DFT results

O vacancy near the amorphous SiO2/amorphous InGaZnO4 interface, 1.5 Å into the amorphous SiO2 from interface 2, at a site bonded to 2 Si by TASK (remark: one site in one model; a metastable level in HSE06; includes a wider rearrangement of the stack; the carrier is trapped on other atoms nearby; a lower state of another sort isn't counted; not converged with the cell's size; the same calculation in HSE06 missed its lab check) -> (+1/0) charge transition level above the VBM of amorphous InGaZnO4 1.93 eV